Simulation summary

When KBe2Sb2 (I4/mmm) is calculated with r2SCAN+rVV10, the formation energy is -0.20 eV/atom.
When InGeP (R3m) is calculated with r²SCAN, the formation energy is -0.21 eV/atom.